The (10-10) surface of Ba3Sr3Bi2N2 (P63/mmc) was studied in r2SCAN+rVV10, where its surface energy σ equals 0.71 J/m2. half-Heusler NbCoSb (No. 216) was studied in r2SCAN, where its G equals 58 GPa and its Young's modulus (Y) equals 156 GPa. Within r2SCAN+rVV10, cubic yttrium copper telluride Y4CuTe3 (No. 221) is found to have a G of 27 GPa and a Young's modulus (Y) of 73 GPa. A silver interstitial defect in monoclinic Cd30SnSe21S11 (No. 8) was studied in r2SCAN+rVV10, where its partial atomic volume of a single added Ag atom equals 31.5 Å3 and its net cell magnetic moment change ΔM for one added Ag atom equals 0.88 μ_B.